| crystal | symmetry | functional | remark | E$_{form}$ [eV per atom] |
|---|---|---|---|---|
| ordered In$_{0.2}$Sc$_{0.6}$Al$_{0.2}$N | Cm | LDA | doubtful: it includes the strain energy of another functional's geometry | -1.62 |
| ordered Ge$_{0.75}$Sn$_{0.25}$ | Cm | LDA | doubtful: it includes the strain energy of another functional's geometry | 0.07 |